1. Zn(OH)2·H2O [Cc]: r2SCAN static k value 5.2
2. Sr2B6O11 [P2/c]: r2SCAN+rVV10 static k value 4.5
3. Li5Al10Nb3V2N20 [P21]: r2SCAN static k value 11.5
4. AgSbS2 [Cm]: HSE06 static k value 23.4